{"compound": "SrTiV2O8", "space_group": "P-3m1", "system": "+1.2% biaxial strain in the (11-20) plane", "method": "hybrid DFT (HSE06)", "calculated smallest direct gap [eV]": 3.775, "energy relative to the unstrained cell [meV/atom]": 1.445, "mean in-plane stress, positive in tension [GPa]": 1.528}
{"compound": "MgZn3STe3", "space_group": "Amm2", "system": "-1% uniaxial strain along [100]", "method": "TPSSh", "calculated smallest direct gap [eV]": 1.254}
{"compound": "La4NiO8", "space_group": "Cmmm, no. 65", "system": "-0.5% strain applied along the [001] axis", "method": "HSEsol", "calculated smallest direct gap [eV]": 2.072}
{"compound": "BaGe2Te3", "space_group": "P-3m1, no. 164", "system": "using the BaSn2Te3 cell parameters", "method": "B1WC", "calculated smallest direct gap [eV]": 1.718}
{"compound": "Mg2SnSiN4", "space_group": "I-4", "system": "-4.5% biaxial strain in the (001) plane", "method": "PBEsol+D3", "calculated smallest direct gap [eV]": 2.530}
{"compound": "Sc4In3N7", "space_group": "I4/mmm, no. 139", "system": "at p = 3 GPa", "method": "hybrid DFT (HSE06)", "calculated smallest direct gap [eV]": 1.658, "median energy of the optical transitions [eV]": 6.442}
{"compound": "InAl4N4As", "space_group": "I-4, no. 82", "method": "hybrid DFT (HSE06)", "calculated smallest direct gap [eV]": 2.788, "hole mass (harmonic mean over directions) [m_e]": 1.875}
{"compound": "cadmium metavanadate", "space_group": "Amm2, no. 38", "system": "using the ZnV2O6 cell parameters", "method": "DFT (r2SCAN)", "calculated smallest direct gap [eV]": 2.009}
{"compound": "MgScAlTe4", "space_group": "I-4, no. 82", "system": "-1% strain applied along the [110] axis", "method": "hybrid DFT (HSE06)", "calculated smallest direct gap [eV]": 2.449, "hole mass (harmonic mean over directions) [m_e]": 0.907, "energy relative to the unstrained cell [meV/atom]": 0.402, "uniaxial stress, positive in tension [GPa]": -0.367}
{"compound": "PbHgSe2", "space_group": "R-3m", "method": "hybrid DFT (HSE06)", "remark": "doubtful", "calculated smallest direct gap [eV]": 1.053}
{"compound": "C16H8N2", "space_group": "P-1, no. 2", "system": "at p = 2 GPa", "method": "rVV10", "calculated smallest direct gap [eV]": 1.253}
{"compound": "Mo3Se4Te2", "space_group": "P3m1, no. 156", "system": "at p = 4 GPa", "method": "GW (G₀W₀@r2SCAN)", "calculated smallest direct gap [eV]": 1.319}
{"compound": "strontium metatantalate", "space_group": "P-31m, no. 162", "system": "+1.2% biaxial strain parallel to (10-10)", "method": "hybrid DFT (HSE06)", "calculated smallest direct gap [eV]": 6.026, "energy relative to the unstrained cell [meV/atom]": 1.829, "mean in-plane stress, positive in tension [GPa]": 1.896, "lab value": "unstrained SrTa2O6 (orthorhombic, Pnma): band gap = 4.4 eV"}
{"compound": "Pb6SSe4Te", "space_group": "P3m1", "method": "sX-LDA", "calculated smallest direct gap [eV]": 0.624}
{"compound": "GeC", "space_group": "P63/mmc", "system": "-3.6% uniaxial strain along [0001]", "method": "TASK", "calculated smallest direct gap [eV]": 0.818}
{"compound": "ScSb3Se4Te2", "system": "free-standing 2D crystal, +1% in-plane uniaxial strain perpendicular to the shortest lattice vector", "method": "DFT (r2SCAN)", "calculated smallest direct gap [eV]": 1.365}